crystal  space group  theory  mean interband ε″ (800–2500 nm)
Nb₃P₂  Pnma, #62  r2SCAN meta-GGA  46
InAu₅  C2/m, #12  r2SCAN meta-GGA  20
SnAs₃  R3̄m, #166  r2SCAN meta-GGA  19
TiSmGe  I4/mmm, #139  r2SCAN meta-GGA  20
ScHf5Zr3  P63/mcm  r2SCAN meta-GGA  44
ZnRh₃La₄  Pmm2, #25  r2SCAN meta-GGA  34
La3Ni4  Cmcm  r2SCAN meta-GGA  39
Pd₃La₂Ge₂  C2/m, #12  r2SCAN meta-GGA  27
GaHf₄PN₂  P6̄m2, #187  r2SCAN meta-GGA  36
Al₂GaNi₂  P3̄m1, #164  r2SCAN meta-GGA  15
Ge₂Te₂S  Cmc2₁, #36  r2SCAN+rVV10  29
VTa₁₂  R3̄m, #166  r2SCAN meta-GGA  47
SnAgPu  P6₃/mmc, #194  r2SCAN meta-GGA  26
CaIr6Ga12  R-3m  r2SCAN meta-GGA  30
Pd₂DyGe  Pnma, #62  r2SCAN meta-GGA  31
IrSmGe₂  Immm, #71  r2SCAN meta-GGA  25
Pd₂SrP₂  P4/mmm, #123  r2SCAN meta-GGA  25
Ni₂ScYSi₄  Amm2, #38  r2SCAN meta-GGA  22
Ni₃Sc₂Si₂  Pbam, #55  r2SCAN meta-GGA  27
Ga₂Pt₂Hf  Pmmn, #59  r2SCAN meta-GGA  30
RhNi₃Se₄  P4̄3m, #215  r2SCAN meta-GGA  41
Ta4CuP  P4/mcc  r2SCAN meta-GGA  35
Zn₂Ba₂GeSi  P4mm, #99  r2SCAN meta-GGA  9.8
HfSiS  P4/nmm  r2SCAN meta-GGA  12
Bi₂InCs₂  C2/m, #12  r2SCAN+rVV10  6.2
Zn₆Ti₂Sc  P6/mmm, #191  r2SCAN meta-GGA  30
Al₄Ta₂Sc  I4/mmm, #139  r2SCAN meta-GGA  30
Ru₁₂Y₂Si₇  P6̄, #174  r2SCAN meta-GGA  49
TaZr₃Te₈  R3̄m, #166  r2SCAN+rVV10  13
Ag₂BaAs₂  I4/mmm, #139  r2SCAN meta-GGA  15
Pt₂PdMgB  P4/mmm, #123  r2SCAN meta-GGA  21
Sc3TiCo4  P4/mmm  r2SCAN meta-GGA  17